DFT results

compound	functional	remark	migration energy barrier in the [1-10] direction [eV]	migration energy barrier in the [11-2] direction [eV]	lowest activation energy for migration along the boundary minus that in the bulk [eV]	migration barrier in the easiest direction minus the bulk's, plus the segregation energy [eV]
diffusion of the pair of substitutional S and a vacancy on Ni sites along the Σ3 (111)[1-10] symmetric tilt grain boundary in CsCl-type NiAl	r2SCAN meta-GGA	not checked against measurements; a lower path may exist	2.06	2.06	-0.82	-2.60